formula & system & theory & remark & result \\
\hline
adsorbate-free Si(100) with buckled Si-Si dimers in a p(2×2) arrangement & C atom (bonded to 3 H and C; one of 9 alike) of intact adsorbed Ta(NtBu)(NEt2)3, coverage 0.42 per nm² & HSE06 ΔSCF on r²SCAN+rVV10 geometries & not checked against measurements; at best metastable, as a reacted form is lower & core-level C 1s binding-energy shift (relative to C bonded to 3 H and C in gaseous Ta(NtBu)(NEt2)3, a mean over 9 such atoms) 0.30 eV \\
amorphous SiO2 with 4.1 OH per nm² & C atom (in C6H6N; bonded to H and 2 C; one of 5 alike) of the adsorbed product of the step OH* + aniline → NHPh* + H2O, coverage 0.69 per nm² & HSE06 ΔSCF on r²SCAN+rVV10 geometries & not checked against measurements; one small patch, and a learned potential made the glass; the surface is metastable, as it has a lower form; the product may have lower forms & core-level C 1s binding-energy shift (relative to C bonded to H and 2 C in gaseous aniline, C-C 1.39 to 1.40 Å) 0.13 eV \\
4H-SiC & substitutional Al on the C site, 4H polytype, charge -1, on the C site with 4 Si at 1.89 Å, atom: C with 4 Si at 1.84 to 1.89 Å, 3.2 Å from the defect & r²SCAN ΔSCF & such values missed their lab check; metastable, as the same atoms form a lower defect & carbon 1s core-electron binding energy minus its value at the same site in the defect-free lattice -0.50 eV; C 1s core-level binding energy shift relative to the average over C sites in the perfect crystal -0.47 eV; initial-state C 1s binding-energy shift with respect to the corresponding site in the pristine crystal -0.44 eV; final-state contribution to the C 1s core-level shift relative to the same site in the perfect crystal -0.06 eV \\
Ru(0001), with a full layer of H in fcc hollows & C atom (in C16H41HfN4, which has no bond to the surface; bonded to 2 H, N and C; C-N 1.46 Å, C-C 1.53 Å; one of 5 alike) of reacted Hf(NEt2)4 (turned into C16H41HfN4 (with H from the slab, with no bond to the surface)), coverage 0.63 per nm² & PBEsol ΔSCF on r²SCAN+rVV10 geometries & not checked against measurements; other products may be lower; the hole is probably overscreened in this small cell; a charge-transfer final state, so the main line may lie higher & core-level C 1s binding-energy shift (relative to C bonded to 2 H, N and C in gaseous Hf(NEt2)4, a mean over 8 such atoms, after adding the adsorbate-free surface's work function) 0.91 eV \\